crystal; symmetry; functional; remark; result
NaNi3CoO5; P2/m, #10; r2SCAN; -; "density 6.10 g/cm³; energy above competing phases 56 meV/atom; cohesive energy 4.68 eV/atom"
La2NiCoO6; P2_1/c, #14; r2SCAN; -; volume 11.2 Å³ per atom
Co2PdPt2; I4mm, #107; r2SCAN; -; magnetic moment 1.04 μB per atom
BaCuF4; Cmc2_1, #36; r2SCAN; -; magnetic moment 0.00 μB per atom
PbMnTeO6; P312, #149; PBE; -; magnetic moment 0.00 μB per atom
Cs2NiBr6; Fm-3m, #225; HSE06; -; calculated band gap 1.08 eV
LaYS4; P2_1, #4; r²SCAN+rVV10; -; formation energy -2.10 eV per atom
double perovskite Sr2TmNbO6; -; PBE; 4f levels left out; calculated least direct gap 3.40 eV